Calculated properties

WMoS2Te2 (space group P3m1), +1.6% uniaxial strain along [1-100], other dimensions held by HSE06@PBE -> calculated bandgap 0.6 eV
intermetallic AuCuSn8 (space group C222, orthorhombic) by r²SCAN (remark: doubtful: it includes the strain energy of another functional's geometry) -> ΔE_f 0.1 eV/atom
intermetallic AuAg3In4 (space group P3m1, trigonal) by GGA-PBEsol -> mean density of states in a window of roughly ±0.2 eV centred on E_F 0.323 states/eV per atom
B2 N1 Sb1 (space group P3m1, trigonal), +2% equibiaxial strain in (0001) by r²SCAN -> atomic volume 12 Å^3/atom